| crystal | symmetry | case | method | E_vac − E_VBM [eV] |
|---|---|---|---|---|
| B2CS | - | sheet | r2SCAN+rVV10 | 4.9 |
| KO3Br | R3m | (11-20) surface, 9.1 Å film | hybrid DFT (HSE06) | 7.5 |
| K4ZnAs2 | R-3m | (11-20) face, 14.2 Å film | DFT-PBEsol | 2.9 |
| ordered In0.5Ga0.5Sb | P3m1 | (11-20) face, 4.5 Å film | hybrid DFT (HSE06) | 5.4 |